Task: estimate the r²SCAN+rVV10 result for a film of Pt(111) [Fm-3m] on Er(0001) [P63/mmc].
Answer: work of separation 5.48 J/m2, closest atomic contact across the interface 2.62 Å and work function of Pt minus that of Er 2.35 eV

Task: estimate the r²SCAN+rVV10 result for R-3m B6As(10-11) on P-4m2 CdZnTe2(100) [zincblende (110)], fit 2.
Answer: work of separation 1.27 J/m2, closest atomic contact across the interface 2.03 Å and interfacial dipole energy 1.18 eV